Computed values

Task: estimate the r2SCAN+rVV10 result for Mg_2/α-Al2O3(0001) (clean surface) (most stable horizontal arrangement).
Answer: shortest Mg-Mg bond length in the cluster 3.08 Å, shortest adsorbate–O(surface) distance 2.04 Å, total Bader charge of the cluster 2.68 e, cluster-projected net spin moment, Hirshfeld scheme 0.4 μB and metal–support adhesion energy of the whole cluster, with the free cluster held in its adsorbed shape (positive if bound) 3.07 eV